Relaxed structures from a DFT study of an ordered monolayer of the phosphonic acid C11H26NO3P (R-PO(OH)2 → RPO3H* + H*, R = 11-aminoundecyl, H* on a surface anion) on bare α-Al2O3(0001)

They can include metastable forms, forms that only their symmetry keeps from distorting, and reference structures, such as a clean host or a free molecule. Many lattices were held, and may come from another functional. Learned potentials proposed many of the starting structures, and made any amorphous part.

A slab (8 Al, 11 C, 26 H, 1 N, 15 O and 1 P atoms), relaxed in rev-vdW-DF2 with the first 5 atoms held:
62
Lattice="4.4914 -1.5559 0 -0.8983 4.6676 0 0 0 42" pbc="T T F"
Al 0.001 0 1
O 2.917 -0.966 1.137
O 1.299 1.069 1.137
O 3.871 1.453 1.137
Al 0.899 2.593 2.002
Al 2.696 0.517 2.299
O -0.219 1.621 3.292
O 2.299 2.109 3.307
O 0.618 4.041 3.296
Al 0.007 0.004 4.18
Al 0.899 2.581 4.643
O 3.094 -1.068 5.511
O 1.078 0.94 5.494
O -0.615 3.209 5.502
Al 2.681 0.537 6.392
Al 3.523 3.035 6.793
O 2.432 1.911 7.625
O 1.558 -0.348 7.692
O 4.203 -0.111 7.786
H 0.848 3.396 7.985
H 3.65 -0.16 8.606
Al 1.52 1.191 9.034
O 1.015 2.732 9.844
O 0.468 0.103 10.129
O 3.008 0.867 10.057
P -0.275 3.283 10.486
C -0.125 3.072 12.265
H 1.971 3.585 12.301
H -0.044 1.979 12.401
H 3.416 1.828 12.734
H 1.81 0.2 12.889
C 1.069 3.774 12.91
H 1.434 2.193 14.332
C 1.284 3.291 14.345
H 4.282 -0.882 14.486
H 0.36 3.456 14.932
C 3.356 -0.73 15.072
H 3.204 0.365 15.12
H 2.803 2.288 16.425
C 2.655 3.384 16.483
H 1.16 0.76 16.651
H 1.726 3.53 17.067
C 0.231 0.895 17.237
H 0.078 1.989 17.309
C 0.424 0.317 18.638
H -0.314 3.891 18.564
H 2.517 0.821 18.829
H 3.981 -1.112 19.218
C 1.581 0.945 19.407
H 1.416 2.037 19.48
H 1.069 3.948 20.731
C 1.767 0.367 20.809
H 3.839 0.945 21.028
H 0.823 0.458 21.376
C 2.891 1.037 21.592
H 2.69 2.122 21.675
H 3.338 -0.611 22.919
C 3.081 0.469 22.994
H 0.503 2.743 23.264
H 2.127 0.527 23.547
N -0.406 2.805 23.732
H -0.271 2.417 24.669

A slab (8 Al, 11 C, 26 H, 1 N, 15 O and 1 P atoms), relaxed in rev-vdW-DF2 with the first 5 atoms held:
62
Lattice="4.4914 -1.5559 0 -0.8983 4.6676 0 0 0 42" pbc="T T F"
Al 0.001 0 1
O 2.917 -0.966 1.137
O 1.299 1.069 1.137
O 3.871 1.453 1.137
Al 0.899 2.593 2.002
Al 2.696 0.517 2.3
O -0.218 1.62 3.292
O 2.3 2.109 3.305
O 0.618 4.041 3.296
Al 0.008 0.003 4.18
Al 0.901 2.581 4.643
O 3.096 -1.071 5.508
O 1.082 0.94 5.495
O -0.614 3.208 5.503
Al 2.686 0.534 6.397
Al 3.528 3.035 6.79
O 2.436 1.914 7.636
O 1.561 -0.346 7.683
O 4.187 -0.103 7.766
H 0.842 3.397 7.977
H 3.654 -0.211 8.59
Al 1.528 1.2 9.043
O 0.984 2.73 9.849
O 0.418 0.105 10.037
O 2.975 0.877 10.139
P -0.295 3.314 10.483
C -0.051 3.355 12.265
H 1.634 -0.549 12.404
H 1.209 1.606 12.354
H 3.519 2.202 12.723
H 4.042 -0.24 12.887
C 0.377 2.049 12.93
C 0.812 2.289 14.376
H 1.613 3.054 14.381
H 2.142 0.594 14.536
H -0.027 2.735 14.946
C 1.316 1.054 15.112
H 0.515 0.291 15.156
C 1.802 1.374 16.525
H 2.596 2.144 16.467
H 3.156 -0.3 16.714
H 0.978 1.837 17.1
C 2.336 0.169 17.291
H 0.645 4.068 17.368
H 3.627 1.298 18.608
C 2.839 0.524 18.69
H 4.211 -1.131 18.895
H 2.018 0.993 19.266
C 3.386 -0.667 19.468
H 1.703 3.223 19.547
H 0.153 2.05 20.792
C 3.879 -0.301 20.867
H -0.072 4.314 21.085
H 3.042 0.13 21.448
C 4.457 -1.485 21.634
H 2.798 2.381 21.692
C 0.404 0.437 23.046
H 1.125 1.274 23.009
H 4.001 -0.757 23.598
H -0.454 3.142 23.674
N 0.166 3.958 23.694
H 0.352 4.158 24.68

A slab (8 Al, 11 C, 26 H, 1 N, 15 O and 1 P atoms), relaxed in rev-vdW-DF2 with the first 5 atoms held:
62
Lattice="4.4914 -1.5559 0 -0.8983 4.6676 0 0 0 42" pbc="T T F"
Al 0.001 0 1
O 2.917 -0.966 1.137
O 1.299 1.069 1.137
O 3.871 1.453 1.137
Al 0.899 2.593 2.002
Al 2.695 0.52 2.302
O -0.221 1.625 3.308
O 2.296 2.113 3.295
O 0.615 4.043 3.293
Al -0.895 4.663 4.174
Al 0.889 2.591 4.649
O 1.132 0.952 5.496
O 3.857 1.705 5.506
O 2.187 3.597 5.505
Al 2.725 0.521 6.429
Al 4.451 -1.491 6.765
O 4.107 0.061 7.596
O 1.493 -0.479 7.729
O 2.353 2.002 7.703
H 1.517 0.107 8.546
H 2.896 1.687 8.506
Al 0.709 2.5 8.782
O 0.832 0.955 9.842
O 3.777 1.634 9.814
O 1.94 3.342 9.995
P 3.392 3.038 10.372
C 3.614 2.983 12.154
H 0.535 1.958 12.312
H 0.137 4.121 12.286
H 2.901 2.25 12.569
H 3.372 0.039 12.817
C -0.079 1.223 12.862
H 1.422 0.717 14.325
C 0.396 1.133 14.314
H 0.997 3.199 14.482
H 4.264 -1.151 14.867
H 3.863 1.317 15.093
C 0.4 2.465 15.057
H 1.987 1.943 16.428
C 0.962 2.36 16.474
H 2.487 -0.248 16.635
H 0.367 1.629 17.054
C 0.999 3.689 17.22
H -0.025 4.105 17.278
H 2.605 3.154 18.569
C 1.583 3.578 18.628
H 3.13 0.964 18.787
H 0.991 2.851 19.215
C 2.534 0.239 19.374
H 1.514 0.665 19.432
H 4.125 -0.321 20.733
C 3.114 0.125 20.783
H -0.654 3.717 20.957
H 2.496 -0.575 21.375
C 3.188 1.461 21.513
H 2.18 1.917 21.535
C 3.7 1.333 22.942
H 0.194 2.387 22.944
H 2.997 0.677 23.5
H 2.972 3.172 23.519
N -0.629 4.22 23.552
H -0.38 4.137 24.541

A slab (24 Al, 22 C, 52 H, 2 N, 42 O and 2 P atoms), relaxed in rev-vdW-DF2 with the first 15 atoms held:
144
Lattice="1.7966 12.4468 0 -4.4914 1.5559 0 0 0 42" pbc="T T F"
Al -4.49 1.556 1
Al -0.897 4.668 1
Al -1.796 9.335 1
O -1.574 0.59 1.137
O -3.192 2.625 1.137
O -0.621 3.009 1.137
O -2.472 5.258 1.137
O 0.401 5.737 1.137
O -1.519 7.677 1.137
O 1.121 8.369 1.137
O -0.498 10.404 1.137
O -2.417 12.344 1.137
Al -3.592 4.149 2.002
Al 0.001 7.261 2.002
Al -0.897 11.929 2.002
Al -1.795 2.074 2.303
Al -2.693 6.743 2.298
Al 0.9 9.854 2.3
O -0.217 1.626 3.298
O -2.194 3.67 3.306
O -3.872 5.605 3.307
O -1.111 6.285 3.293
O -3.092 8.326 3.292
O -0.284 8.712 3.291
O -2.01 10.962 3.298
O 0.504 11.452 3.295
O -1.18 13.383 3.312
Al -0.01 0.01 4.185
Al -0.898 4.671 4.19
Al -1.797 9.33 4.181
Al -3.576 4.16 4.641
Al -0.001 7.254 4.623
Al -0.893 11.935 4.646
O -3.165 9.798 5.45
O -3.381 2.518 5.507
O -0.611 3.21 5.5
O -2.261 5.176 5.516
O 0.195 5.633 5.529
O -1.507 7.875 5.495
O -0.668 10.305 5.495
O -2.441 12.555 5.516
O 0.426 12.915 5.527
Al -1.806 2.084 6.44
Al -2.719 6.781 6.438
Al 0.892 9.782 6.374
Al -0.852 4.622 6.801
Al -1.751 9.338 6.806
Al -2.626 13.96 6.79
O -2.022 3.57 7.643
O -2.898 8.228 7.633
O -0.207 8.926 7.612
O -2.229 10.922 7.609
H -1.472 11.546 7.647
O -2.906 1.096 7.668
O -0.416 1.515 7.725
O -3.79 5.762 7.672
O -1.193 6.237 7.804
O 0.612 11.497 7.89
Al -3.557 4.129 8.265
Al 0.18 7.393 8.343
H -1.809 6.147 8.564
H 1.025 10.908 8.563
Al -1.659 0.74 8.915
O -3.602 3.84 10.018
O 0.061 7.32 10.077
O 1.38 12.537 10.095
O -2.407 1.609 10.324
P -3.687 2.406 10.647
O -2.506 10.382 10.843
H -1.642 9.889 11.132
P 0.612 8.178 11.277
O -0.383 9.217 11.713
H -2.772 7.805 12.064
H -0.793 5.774 12.328
C -3.845 2.672 12.429
H 0.397 12.808 12.379
H -3.892 3.769 12.533
C -3.474 8.512 12.541
H -2.906 2.344 12.904
H -2.641 12.382 12.945
C -0.573 0.454 13.103
C -0.177 6.21 13.138
H -2.9 9.029 13.33
H -3.585 5.933 13.518
H -0.825 6.921 13.682
H -0.469 10.706 13.717
C 1.52 11.538 13.726
H -0.928 1.129 13.901
H -1.53 3.927 13.986
C 0.283 5.098 14.083
H -2.126 13.2 14.436
C 0.304 10.972 14.46
H 1.155 8.997 14.691
C -0.868 4.36 14.762
H -3.542 7.086 14.855
H -0.131 11.756 15.11
H 0.229 2.532 15.156
H -1.292 8.781 15.179
H -1.492 5.085 15.321
C 0.636 9.75 15.313
H -2.259 2.141 15.584
C -0.407 3.252 15.708
C -0.586 9.107 15.969
H 1.364 10.038 16.099
H 0.311 7.161 16.264
C -1.567 2.509 16.369
H 0.248 3.685 16.489
H -0.559 0.611 16.624
H -1.13 9.868 16.562
H -2.14 6.904 16.759
C -0.231 7.92 16.863
H -2.162 3.22 16.975
H -1.22 12.726 17.095
C -1.133 1.331 17.241
C -1.437 7.265 17.537
H 0.487 8.247 17.64
H -0.469 5.356 17.854
C -0.523 13.064 17.889
H -0.434 1.677 18.028
H -1.995 8.016 18.127
H 0.461 11.15 18.127
H -2.944 5.056 18.297
C -1.045 6.096 18.443
H -2.89 1.339 18.505
H -2.009 10.81 18.536
C -0.122 11.861 18.744
C -2.247 5.4 19.083
H -0.351 6.459 19.227
H -1.299 3.474 19.327
C -1.328 11.136 19.344
H 0.56 12.195 19.549
H -0.381 9.205 19.558
H -2.814 6.13 19.696
C -1.862 4.199 19.939
H -1.911 11.843 19.968
C -0.953 9.916 20.177
N -3.063 3.515 20.447
H -1.169 4.536 20.744
N -2.163 9.223 20.651
H -2.809 2.688 20.992
H -0.274 10.235 21.001
H -3.591 4.135 21.067
H -1.918 8.38 21.176
H -2.695 9.828 21.283

A slab (24 Al, 22 C, 52 H, 2 N, 42 O and 2 P atoms), relaxed in rev-vdW-DF2 with the first 15 atoms held:
144
Lattice="1.7966 12.4468 0 -4.4914 1.5559 0 0 0 42" pbc="T T F"
Al -4.49 1.556 1
Al -0.897 4.668 1
Al -1.796 9.335 1
O -1.574 0.59 1.137
O -3.192 2.625 1.137
O -0.621 3.009 1.137
O -2.472 5.258 1.137
O 0.401 5.737 1.137
O -1.519 7.677 1.137
O 1.121 8.369 1.137
O -0.498 10.404 1.137
O -2.417 12.344 1.137
Al -3.592 4.149 2.002
Al 0.001 7.261 2.002
Al -0.897 11.929 2.002
Al -1.798 2.076 2.294
Al -2.692 6.743 2.31
Al 0.9 9.853 2.298
O -0.221 1.638 3.287
O -2.187 3.681 3.295
O -3.874 5.606 3.312
O -1.11 6.291 3.317
O -3.091 8.337 3.323
O -0.273 8.712 3.314
O -2.013 10.944 3.294
O 0.496 11.435 3.277
O -1.191 13.375 3.272
Al 1.791 12.443 4.148
Al -0.899 4.671 4.187
Al -1.785 9.34 4.207
Al -3.603 4.151 4.643
Al -0.914 11.917 4.622
Al 0.026 7.27 4.661
O -3.355 2.511 5.43
O 0.42 12.912 5.41
O -0.636 3.253 5.542
O -2.314 5.153 5.542
O 0.229 5.606 5.548
O -1.509 7.9 5.502
O -0.715 10.311 5.534
O -2.436 12.522 5.477
O -3.165 9.843 5.564
Al -1.798 2.006 6.367
Al -2.639 6.781 6.45
Al 0.846 9.895 6.485
Al -2.68 13.979 6.718
Al -0.941 4.681 6.791
Al -1.783 9.33 6.845
O -2.945 1.151 7.527
O -0.41 1.522 7.513
O 0.696 11.341 7.641
O -1.309 6.199 7.663
O -2.975 8.203 7.691
O -0.226 8.895 7.66
O -2.124 3.625 7.785
O 0.552 4.085 7.924
O -2.031 10.92 7.92
Al -0.054 7.265 8.248
Al -0.667 12.151 8.338
H -1.563 3.289 8.549
H -3.669 6.301 8.6
Al -3.829 3.793 8.656
H -2.427 10.645 8.814
O -0.745 2.674 9.836
O -3.204 2.762 10.038
O -0.166 7.273 10.041
O -0.32 12.86 9.968
P -1.977 1.899 10.41
O -2.502 10.155 10.383
H -1.119 9.686 10.898
P 0.638 8.213 10.978
O -0.203 9.495 11.326
H -2.276 7.35 11.836
H -0.281 0.367 11.925
H 0.52 5.305 11.945
C -1.83 1.878 12.196
H -1.533 2.901 12.48
C -3.186 7.448 12.456
C 0.867 7.359 12.548
H -2.842 1.722 12.596
C -0.867 0.808 12.748
H -0.477 11.618 12.813
H -0.086 7.434 13.103
H -2.883 9.507 13.114
H -1.659 5.218 13.315
H -2.751 12.183 13.34
H -0.143 1.295 13.427
H -3.381 4.816 13.381
C 0.207 12.142 13.505
C -2.588 5.395 13.894
C -2.939 6.882 13.857
C 1.166 11.137 14.137
H -2.132 7.462 14.347
H -0.417 12.592 14.297
H -0.224 9.501 14.392
H 0.648 5.495 14.477
H -2.584 13.239 14.755
H -2.842 2.797 14.923
H -1.123 3.207 14.858
C 0.468 10.101 15.016
H -2.395 10.226 15.029
C -2.412 4.882 15.325
C -2.058 3.398 15.422
H -1.623 5.478 15.827
H -0.164 10.623 15.757
C -3.06 10.73 15.754
H -3.343 5.074 15.897
H 0.042 7.529 15.963
H -0.589 1.255 16.319
H -2.396 11.333 16.403
H -2.292 0.814 16.481
C 0.724 8.123 16.606
H -2.173 8.222 16.599
C -1.492 1.426 16.94
C -1.882 2.902 16.858
H 0.071 8.631 17.341
C -2.817 8.733 17.337
H -2.819 3.071 17.426
H -1.105 3.517 17.355
H 0.253 5.565 17.516
H -2.656 13.282 17.731
H -2.141 9.326 17.984
H 0.13 11.289 17.981
H -1.963 6.215 18.148
C -3.548 7.686 18.175
C -1.23 0.923 18.36
C 0.962 11.894 18.39
H -0.426 1.523 18.829
H 0.402 3.559 18.909
H 0.3 6.635 18.92
C -2.629 6.695 18.887
H -2.134 1.076 18.979
H 0.992 9.392 19.366
H -2.01 4.087 19.607
C -3.407 5.603 19.629
H -1.973 7.235 19.599
N -2.741 11.539 19.721
C 1.3 11.386 19.786
H -2.368 13.543 20.21
N -2.63 4.547 20.279
H 0.437 4.51 20.396
H 0.417 11.537 20.442
H -2.512 11.188 20.655
H -2.035 4.933 21.015

A slab (24 Al, 22 C, 52 H, 2 N, 42 O and 2 P atoms), relaxed in rev-vdW-DF2 with the first 15 atoms held:
144
Lattice="2.6948 7.7793 0 -5.3896 6.2234 0 0 0 42" pbc="T T F"
Al -0.897 4.668 1
Al -5.389 6.224 1
Al -1.796 9.335 1
O -0.621 3.009 1.137
O -2.472 5.258 1.137
O 0.401 5.737 1.137
O -4.091 7.293 1.137
O -1.519 7.677 1.137
O 1.121 8.369 1.137
O -3.37 9.925 1.137
O -0.498 10.404 1.137
O -2.417 12.344 1.137
Al 0.899 2.594 2.002
Al -3.592 4.149 2.002
Al 0.001 7.261 2.002
Al -1.795 2.076 2.298
Al -2.691 6.743 2.299
Al -3.592 11.407 2.301
O -0.216 1.63 3.292
O -2.191 3.677 3.315
O 0.611 4.045 3.32
O -3.862 5.603 3.309
O -1.115 6.279 3.305
O 1.397 6.767 3.29
O -3.093 8.338 3.293
O -0.281 8.716 3.286
O -2.008 10.961 3.282
Al -0.903 4.667 4.217
Al 2.694 7.778 4.164
Al -1.8 9.343 4.16
Al -3.589 4.171 4.65
Al 0.002 7.232 4.627
Al -4.473 8.836 4.654
O 1.339 8.235 5.427
O -0.648 3.215 5.544
O 0.187 5.614 5.543
O -4.294 7.181 5.485
O -1.503 7.881 5.463
O -3.158 9.853 5.492
O -0.669 10.324 5.488
O -2.422 12.536 5.492
O -2.258 5.145 5.586
Al 0.906 9.761 6.276
Al -2.735 6.777 6.42
Al 1.75 5.208 6.507
Al -1.73 9.326 6.739
Al -2.639 13.926 6.77
Al -0.843 4.662 6.881
O -0.148 8.988 7.549
O -0.331 1.624 7.643
O -3.792 5.763 7.648
O 1.504 6.717 7.618
O -2.866 8.214 7.556
O 0.664 4.135 7.71
O -2.169 10.941 7.712
O -1.129 6.276 7.871
O -2.072 3.803 8.022
H -0.814 1.309 8.454
H -1.854 6.279 8.535
Al 0.146 7.529 8.537
Al -4.193 8.825 8.513
H -2.688 10.575 8.543
H -1.752 3.137 8.663
Al -1.062 12.068 8.704
O -3.055 9.775 9.72
O 1.4 8.042 9.82
O -4.529 7.744 9.93
O -1.139 8.018 9.863
O -0.724 10.595 9.958
O -4.479 5.177 10.155
P -1.646 9.4 10.319
P -5.261 6.481 10.422
H -1.426 2.175 11.726
H 0.216 2.668 12.136
C -1.89 9.296 12.105
H -3.41 10.828 12.108
C -0.091 0.527 12.191
H -2.541 8.417 12.268
C -0.589 1.966 12.419
H -1.803 11.407 12.536
H 1.874 7.565 12.557
H -0.913 9.066 12.567
H -4.525 6.564 12.712
C -2.506 10.568 12.689
H -2.275 3.936 13.213
H -0.654 4.394 13.741
C -1.049 2.27 13.843
C -1.504 3.725 13.98
H 1.185 5.936 13.993
H 0.818 9.372 14.128
C -2.878 10.477 14.172
H -3.654 9.701 14.321
H -2.573 12.577 14.516
H -0.231 2.066 14.563
H -3.204 5.79 14.711
C -3.382 11.835 14.661
H -2.002 10.156 14.769
H -1.591 6.192 15.313
C -2.052 4.075 15.361
C -2.467 5.54 15.5
H -2.921 3.428 15.589
H 0.342 7.463 15.664
H -1.293 3.837 16.132
C 1.514 5.709 16.103
H -4.197 7.599 16.248
H 0.664 5.019 16.261
H 1.961 7.814 16.263
C 1.092 7.145 16.417
H -3.083 11.609 16.805
C -3.065 5.862 16.868
H -2.595 7.977 16.891
H -3.944 5.212 17.044
C -3.475 7.323 17.043
H -0.605 9.127 17.188
H -2.332 5.594 17.656
H 0.149 3.13 17.822
C 0.516 7.391 17.81
H 0.991 9.502 17.83
H -0.369 6.744 17.964
C 0.109 8.853 17.99
C -4.097 7.611 18.411
H -3.627 9.724 18.437
C 0.886 2.847 18.6
H -4.979 6.958 18.553
H 1.249 7.095 18.585
H -1.754 10.791 18.594
H -2.875 3.541 19.199
H -3.373 7.328 19.202
C -0.521 9.184 19.343
C -1.02 10.628 19.405
H -1.37 8.498 19.529
H -0.724 4.887 19.563
C 0.296 3.15 19.981
H -0.616 2.543 20.132
H 0.801 5.142 20.126
N -0.034 4.554 20.243
H 0.207 8.991 20.153
H -1.852 13.005 20.258
N -2.455 12.245 20.59
C -1.672 11.003 20.731
H -4.379 9.044 20.758
H -2.372 10.204 21.034
H -0.893 11.06 21.518
H -2.821 12.543 21.498

A slab (24 Al, 22 C, 52 H, 2 N, 42 O and 2 P atoms), relaxed in rev-vdW-DF2 with the first 15 atoms held:
144
Lattice="1.7966 12.4468 0 -4.4914 1.5559 0 0 0 42" pbc="T T F"
Al -4.49 1.556 1
Al -0.897 4.668 1
Al -1.796 9.335 1
O -1.574 0.59 1.137
O -3.192 2.625 1.137
O -0.621 3.009 1.137
O -2.472 5.258 1.137
O 0.401 5.737 1.137
O -1.519 7.677 1.137
O 1.121 8.369 1.137
O -0.498 10.404 1.137
O -2.417 12.344 1.137
Al -3.592 4.149 2.002
Al 0.001 7.261 2.002
Al -0.897 11.929 2.002
Al -1.799 2.075 2.294
Al -2.692 6.746 2.303
Al 0.9 9.85 2.309
O -0.227 1.626 3.288
O -2.196 3.665 3.292
O -3.883 5.6 3.289
O -1.109 6.29 3.297
O -3.083 8.337 3.31
O -0.271 8.713 3.303
O -2.01 10.953 3.312
O 0.492 11.448 3.294
O -1.183 13.38 3.299
Al -0.904 4.67 4.173
Al -1.773 9.336 4.223
Al 1.783 12.443 4.153
Al -3.606 4.159 4.62
Al 0.027 7.258 4.639
Al -0.913 11.919 4.664
O -1.39 0.495 5.514
O -3.411 2.53 5.469
O -0.622 3.22 5.515
O -2.3 5.154 5.465
O 0.238 5.59 5.504
O -1.491 7.911 5.485
O -3.17 9.805 5.541
O -0.673 10.299 5.539
O -2.461 12.551 5.494
Al -1.853 2.108 6.418
Al -2.628 6.781 6.37
Al 0.89 9.8 6.49
Al -4.479 1.551 6.708
Al -0.939 4.641 6.77
Al -1.798 9.377 6.902
O -2.958 1.14 7.576
O -2.054 3.534 7.626
O -1.316 6.202 7.554
O -0.354 1.584 7.712
O -2.979 8.176 7.696
O -0.267 8.883 7.731
O -2.154 10.952 7.735
O 0.579 11.369 7.708
O 0.564 4.112 7.842
Al -0.063 7.221 8.209
H -0.993 1.401 8.448
H -3.612 6.362 8.461
H 1.057 10.992 8.504
Al -1.04 12.125 8.533
Al -3.36 4.017 8.647
O -2.327 12.665 9.829
O -2.525 5.191 9.919
O 0.217 12.678 9.874
O -3.75 2.833 10.023
O -0.292 6.619 9.974
P 1.675 12.478 10.37
P -1.585 6.103 10.689
H -3.179 7.668 10.708
O -2.379 7.373 11.227
H -0.488 4.334 11.732
H -2.971 11.063 12.044
C -1.038 5.204 12.144
H -0.231 11.332 12.175
C 1.656 12.41 12.163
H -3.067 4.463 12.397
H -0.411 0.987 12.475
H -3.592 1.348 12.493
H -0.308 5.806 12.71
C 0.692 11.388 12.781
C -2.2 4.725 13.029
C 1.262 9.986 13.006
H -1.595 2.672 13.133
H -0.594 8.869 13.16
H -3.313 8.709 13.626
H -2.285 11.63 13.578
H -2.521 5.548 13.693
C -1.808 3.493 13.847
C 0.274 9.128 13.799
H 0.383 11.775 13.769
H -3.864 3.024 14.347
H -0.859 3.68 14.384
C 0.857 7.858 14.418
H -2.464 0.939 14.535
H -0.133 9.746 14.625
C -2.875 3.029 14.839
H -1.084 6.982 14.81
H -2.717 9.668 14.983
H 0.568 5.151 15.258
C -2.579 1.634 15.389
C -0.146 7.193 15.361
H -2.952 3.753 15.67
H 1.665 11.953 15.81
H -1.599 1.641 15.903
C 0.34 5.91 16.033
H -1.363 11.447 15.963
H -0.427 7.924 16.147
C -1.848 13.525 16.331
H -1.67 5.281 16.507
H -3.195 7.656 16.556
H -0.181 3.264 16.767
C -1.513 12.12 16.831
C -0.69 5.35 17.017
H -3.762 1.748 17.203
H 0.955 9.886 17.202
H -0.546 12.148 17.367
H -1.965 9.474 17.453
C -0.331 3.983 17.596
H -0.829 6.064 17.85
C -2.578 11.525 17.751
H -2.377 3.404 18.028
H -3.852 5.601 18.125
H -0.944 1.36 18.213
C -2.181 10.155 18.3
C -1.4 3.441 18.545
H 0.295 7.873 18.642
H -2.756 12.224 18.592
H -2.653 7.474 18.848
H -1.231 10.25 18.861
C -1.071 2.048 19.068
C -3.244 9.52 19.195
H -1.516 4.144 19.393
H -0.091 2.071 19.591
C -2.836 8.143 19.707
N -2.167 1.517 19.897
H 1.043 8.633 20.055
H -1.868 8.225 20.246
H -0.147 13.016 20.211
N 0.584 5.983 20.517
H -2.276 2.085 20.741
H -3.633 6.601 20.819
H 0.437 6.532 21.369

A slab (24 Al, 22 C, 52 H, 2 N, 42 O and 2 P atoms), relaxed in rev-vdW-DF2 with the first 15 atoms held:
144
Lattice="1.7966 12.4468 0 -4.4914 1.5559 0 0 0 42" pbc="T T F"
Al -4.49 1.556 1
Al -0.897 4.668 1
Al -1.796 9.335 1
O -1.574 0.59 1.137
O -3.192 2.625 1.137
O -0.621 3.009 1.137
O -2.472 5.258 1.137
O 0.401 5.737 1.137
O -1.519 7.677 1.137
O 1.121 8.369 1.137
O -0.498 10.404 1.137
O -2.417 12.344 1.137
Al -3.592 4.149 2.002
Al 0.001 7.261 2.002
Al -0.897 11.929 2.002
Al -1.797 2.075 2.299
Al -2.695 6.742 2.295
Al 0.902 9.855 2.306
O -0.223 1.619 3.3
O -2.197 3.665 3.278
O -3.883 5.597 3.28
O -1.116 6.3 3.288
O -3.087 8.348 3.299
O -0.27 8.725 3.312
O -2.005 10.957 3.315
O 0.499 11.44 3.312
O -1.182 13.372 3.307
Al -0.907 4.668 4.147
Al -1.79 9.341 4.198
Al -2.695 13.997 4.191
Al -3.613 4.141 4.634
Al 0.021 7.264 4.633
Al -0.9 11.941 4.663
O 0.234 5.612 5.45
O -3.357 2.515 5.476
O -0.642 3.237 5.507
O -2.308 5.143 5.453
O -1.499 7.922 5.475
O -3.157 9.834 5.537
O -2.435 12.539 5.537
O 0.432 12.918 5.514
O -0.692 10.316 5.587
Al -2.672 6.76 6.377
Al 0.883 9.843 6.421
Al -1.785 2.049 6.482
Al -0.951 4.674 6.706
Al -4.449 1.665 6.788
Al -1.733 9.278 6.851
O -1.31 6.222 7.484
O -2.949 1.121 7.592
O -0.375 1.64 7.663
O -2.131 3.589 7.715
O -3.87 5.774 7.665
O -2.939 8.221 7.663
O 0.629 11.367 7.746
O -0.179 8.833 7.756
O -2.051 10.889 7.879
Al -0.049 7.112 8.256
H -3.605 6.363 8.415
H -1.603 3.295 8.518
H 1.173 11.068 8.543
H -2.683 10.656 8.594
Al -0.824 12.259 8.668
Al -3.755 4.115 8.804
O -0.58 3.564 9.838
O -0.157 6.177 9.834
O -2.288 12.554 9.804
O -2.524 5.132 9.858
O -3.693 2.67 10.011
O 0.25 12.481 10.13
P -1.065 4.97 10.295
P 1.762 12.362 10.455
H -1.907 7.038 11.815
C -1.006 5.056 12.088
C -2.485 13.756 12.23
H -0.029 1.911 12.295
H -1.417 13.485 12.319
H 0.034 4.848 12.39
H -1.627 4.223 12.455
C -1.481 6.425 12.63
H 0.482 7.338 12.628
H 1.422 11.34 12.599
C -0.09 1.056 12.994
H -1.055 9.241 13.018
H -2.304 6.267 13.348
C -0.367 7.206 13.327
H -1.128 1.037 13.371
H -2.579 2.857 13.757
C -0.817 8.566 13.864
H -3.98 4.99 14.011
C -3.613 2.878 14.15
H 0.019 6.597 14.169
H 1.182 9.324 14.23
H -1.762 8.442 14.429
H -0.331 11.298 14.504
C -3.874 4.231 14.808
C 0.223 9.218 14.775
H -3.669 2.066 14.9
H -0.36 2.655 15.328
H -1.809 4.696 15.256
C -0.197 10.577 15.336
H -3.178 6.798 15.482
H 0.433 8.532 15.621
C -2.787 4.695 15.777
H -1.189 10.485 15.819
H -2.684 12.745 15.872
H -1.472 0.78 16.058
C -3.065 6.093 16.329
C 0.807 11.136 16.344
H -2.688 3.976 16.612
H -1.014 6.641 16.743
H 0.447 4.538 16.846
H -2.427 8.713 16.937
C 0.432 12.511 16.897
H 0.911 10.421 17.184
C -1.987 6.623 17.273
H -3.84 2.187 17.436
H -0.568 12.455 17.37
H -0.704 2.72 17.59
C -2.303 8.024 17.796
C -0.35 0.609 17.905
H -1.861 5.927 18.127
H -0.264 8.6 18.221
H -3.282 8.013 18.314
C -0.699 2.001 18.432
H -1.717 10.667 18.379
C -1.241 8.586 18.74
H -1.725 2.011 18.843
H 1.527 12.355 18.759
H -3.182 3.936 19.163
H 0.201 4.525 19.167
C -1.57 9.992 19.245
C 0.26 2.494 19.511
H -1.121 7.9 19.602
H 0.486 10.544 19.619
H -2.531 9.976 19.793
H -0.808 12.591 19.827
N -0.071 3.874 19.909
C -0.482 10.579 20.152
H 0.154 1.852 20.403
N -0.686 11.953 20.618
H 0.464 4.141 20.738
H -0.362 9.935 21.042
H -1.533 12.027 21.187
